Computed values

| Formula | Space group | Method | Rigidity modulus [GPa] | E-modulus [GPa] |
|---|---|---|---|---|
| rhombohedral CaY3Ir8 | R3m, rhombohedral | r²SCAN | 83 | 220 |
| rhombohedral Bi3Sb | R3m, rhombohedral | r2SCAN+rVV10 | 20 | 50 |
| tetragonal UPt8 | I4/mmm, tetragonal | r²SCAN | 50 | 141 |
| tetragonal AgAlSnSe4 | I-4, tetragonal | r2SCAN+rVV10 | 16 | 43 |
| orthorhombic Hf3Ni5 | Cmcm, orthorhombic | r²SCAN | 23 | 67 |
| hexagonal ScGaO3 | P63cm, hexagonal | r²SCAN | 92 | 239 |
| InTiS2 | R-3m | r²SCAN | 22 | 58 |
| CaCu5-type ThFe5 | - | r²SCAN | 59 | 153 |